Computed values

We ran HSE06 hybrid DFT on O interstitial close to the Si(001)/Si4O5N2 interface (5.0 Å into the amorphous Si4O5N2 from interface 2, bonded to 1 N + 1 Si at charge 0, bonded to 2 Si at charge -2) (remark: one site in one model; a metastable level; not converged with the cell's size; its depth differs with its charge; this method missed its lab check) and found that its -1/-2 trap level above the valence band edge of amorphous Si4O5N2 is 2.77 eV and its separation between the amorphous Si4O5N2 conduction-band edge and the -1/-2 trap level, EC − Et is 3.23 eV.